DFT results

With LDA, we obtain for PbSnP₂ (space group P3m1) an energy of formation of 0.16 eV/atom.

Calculations on Ru4CSi3 (space group R3) with PBEsol yield an energy of formation of -0.27 eV/atom.

With r2SCAN, we obtain for NaLi₂CuHfSe₄ (space group P4̄2m) (remark: doubtful: it includes the strain energy of another functional's geometry) an energy of formation of -1.22 eV/atom.

With PBE, we obtain for Mg10Al3Sn (space group Cm) an energy of formation of -0.03 eV/atom.

With PET-OMat-S (machine-learned potential), we obtain for NaKNbSe2 (space group P3m1) an energy of formation of -0.65 eV/atom.

With MACE-MPA-0 (machine-learned potential), we obtain for Ga₆O (space group R3̄m) an energy of formation of -0.41 eV/atom.

Calculations on Pb₂TiNbO₆ (space group P4/mmm) with PBE yield an energy of formation of -2.14 eV/atom.

Calculations on PtSiC (space group F4̄3m) with LDA yield an energy of formation of 0.91 eV/atom.

Calculations on NbMoSe₄ (space group P2₁/m) with PBE (remark: doubtful: it includes the strain energy of another functional's geometry) yield an energy of formation of -0.66 eV/atom.

Calculations on BaSrRuHfO₆ (space group F4̄3m) with MACE-MPA-0 (machine-learned potential) yield an energy of formation of -2.72 eV/atom.

With LDA, we obtain for PbGePAs (space group R3m) an energy of formation of 0.16 eV/atom.

With LDA, we obtain for NiGe (space group P6₃/mmc) an energy of formation of -0.28 eV/atom.

With PBE, we obtain for TmErCo12P7 (space group P-6) an energy of formation of -0.82 eV/atom.

With PET-OMat-S (machine-learned potential), we obtain for Mn₃ZnSSe₃ (space group Pm) an energy of formation of -0.50 eV/atom.

With rVV10, we obtain for AuAlBr4 (space group R-3m) an energy of formation of -0.60 eV/atom.

With PBEsol, we obtain for orthorhombic Ni₂Si an energy of formation of -0.63 eV/atom. When it is measured, the formation enthalpy is -33.6 kcal/mol (δ, orthorhombic).

Calculations on Au₇Cu₃ (space group C2) with r2SCAN (remark: doubtful: it includes the strain energy of another functional's geometry) yield an energy of formation of 0.03 eV/atom.

With LDA, we obtain for ordered In₀.₅Ga₀.₅N (space group P3m1) an energy of formation of -0.43 eV/atom.

With PBE, we obtain for ordered Sn₀.₅Ge₀.₅Te (space group Cm) an energy of formation of -0.22 eV/atom.

Calculations on IrNiGe (space group Amm2) with PBEsol yield an energy of formation of -0.16 eV/atom.

With r2SCAN, we obtain for Fe₂Te₃ (space group P3̄1c) (remark: doubtful: it includes the strain energy of another functional's geometry) an energy of formation of 0.07 eV/atom.

Calculations on Mn3Ge (space group P63/mmc) with PBE yield an energy of formation of -0.07 eV/atom.

Calculations on Al₃TaO₇ (space group C222₁) with r2SCAN+rVV10 (remark: doubtful: it includes the strain energy of another functional's geometry) yield an energy of formation of -2.92 eV/atom.

With PBE+U, we obtain for RbCrAsO4 (space group P-1) an energy of formation of -1.97 eV/atom.

Calculations on Ca₂LaRuO₆ (space group R3̄) with RPBE (remark: not the ground state) yield an energy of formation of -2.39 eV/atom.

Calculations on WSi (space group Cmmm) with LDA yield an energy of formation of 0.12 eV/atom.

With PET-OMat-S (machine-learned potential), we obtain for LaRu3Sn2 (space group P6/mmm) an energy of formation of -0.16 eV/atom.

With PBE, we obtain for RuAuAg2 (space group Pmm2) an energy of formation of 0.34 eV/atom.

With PBEsol, we obtain for Hg₂Zn₂S₃Se (space group P3m1) an energy of formation of -0.43 eV/atom.

Calculations on MgAl₂HfO₆ (space group Imm2) with SevenNet-l3i5 (machine-learned potential) yield an energy of formation of -2.99 eV/atom.

Calculations on a sheet of SnTe5 with optB86b-vdW (remark: doubtful: it includes the strain energy of another functional's geometry) yield an energy of formation of 0.20 eV/atom.

With PBE, we obtain for t-HfO₂ an energy of formation of -3.41 eV/atom. As measured, HfO2 (monoclinic, P21/c) has a formation enthalpy of -1144.7 kJ/mol (298 K).